First-principles data

Li8N2Se (I41md, #109), mobile electrons by r2SCAN + SOC → Seebeck coefficient at 900 K (doping 1e+18 per cm³) -524 μV/K, Seebeck coefficient at 900 K (doping 1e+19 per cm³) -329 μV/K, Seebeck coefficient at 900 K (doping 1e+20 per cm³) -165 μV/K, Seebeck coefficient at 900 K (doping 1e+21 per cm³) -100 μV/K
Ba3GeO5 (I4/mcm, #140), valence-band holes by HSE06 + SOC → Seebeck coefficient at 900 K (doping 1e+18 per cm³) 821 μV/K, Seebeck coefficient at 900 K (doping 1e+19 per cm³) 623 μV/K, Seebeck coefficient at 900 K (doping 1e+20 per cm³) 424 μV/K, Seebeck coefficient at 900 K (doping 1e+21 per cm³) 224 μV/K
barium scandium oxide Ba3Sc2O6 (I4/mmm, #139), valence-band holes by r2SCAN + SOC → Seebeck coefficient at 900 K (doping 1e+18 per cm³) 752 μV/K, Seebeck coefficient at 900 K (doping 1e+19 per cm³) 554 μV/K, Seebeck coefficient at 900 K (doping 1e+20 per cm³) 358 μV/K, Seebeck coefficient at 900 K (doping 1e+21 per cm³) 176 μV/K
intermetallic Li2CdSn (F-43m, #216), mobile electrons by r2SCAN + SOC (remark: The undoped crystal's own electrons and holes change the coefficient by 10 μV/K or more up to 10²⁰ per cm³ at 300 K, up to 10²⁰ at 600 K and up to 10²¹ at 900 K, and the second set's often at heavier doping and lower temperature too. Those values, of which some even have their sign reversed, hang on the overlap, and on giving electrons and holes the same relaxation time. r2SCAN can close a real gap. HSE06 gives these bands no gap) → Seebeck coefficient at 900 K (doping 1e+18 per cm³) 26 μV/K, Seebeck coefficient at 900 K (doping 1e+19 per cm³) 23 μV/K, Seebeck coefficient at 900 K (doping 1e+20 per cm³) -13 μV/K, Seebeck coefficient at 900 K (doping 1e+21 per cm³) -141 μV/K